ωB97M-V/SMD//B3LYP-D4 gives the aqueous oxidation of the Si-Si bond of SiH3-SiH3 (a cluster model of silicon) by H2O2 with HF (one-step oxidation by 1 molar preassociated etchant with 3 added explicit waters) (remark: this method missed its lab check) an electronic energy ΔE of the prereaction complex referenced to the free reactants of -13.2 kJ/mol, an electronic energy of the transition state relative to the separated reactants (2 Si-O bonds form, Si-Si breaks, O-O breaks and 4 H transfers) of 89.9 kJ/mol and an E_elec(PC) rel. to isolated reactants of -528.4 kJ/mol.
DFT-LDA predicts that wurtzite AlN co-doped with Ca (8.33% of cation sites) and V (4.17% of cation sites) (stress-free, Al42Ca4V2N48 SQS supercell, one configuration, monodomain) (remark: not checked against measurements) has an elastic constant C11 of 337 GPa, an elastic constant C12 of 140 GPa, an elastic constant C13 of 122 GPa, an elastic constant C33 of 293 GPa and an elastic constant C44 of 99 GPa.
HSE06 ΔSCF on r²SCAN+rVV10 geometries predicts that a surface O atom (bonded to 2 Hf, and to Si of the adsorbate; 0.1 Å above the adsorbate-free surface's top heavy atom) beside reacted trisilylamine (split into SiH3 (on O) and H6NSi2 (on Hf)) on bare (-111) surface of monoclinic HfO2 (surface concentration Γ = 0.76 nm⁻²) (remark: its lab check passed, but had no case like this; other products may be lower) has an O 1s BE (vs. E_vac of the adsorbate-free surface, one-point calibration to experiment) of 536.60 eV and a XPS chemical shift of O 1s from the substrate component of 1.11 eV.
harmonic transition-state theory on RPBE//rev-vdW-DF2 gives the reaction RuO(Me-amd)* → RuO* + Me-amd* on Ru(10-15) (Me-amd: N,N'-dimethylacetamidinate) (remark: the barrier may be too low, as DFT didn't follow the whole path) a 200 °C forward rate constant, log10(k/s⁻¹) of 5.3, a 300 °C forward rate constant, log10(k/s⁻¹) of 6.7, a 400 °C forward rate constant, log10(k/s⁻¹) of 7.7 and a base-10 logarithm of the per-site reverse rate constant in s⁻¹ at 300 °C and unit coverages of -1.4.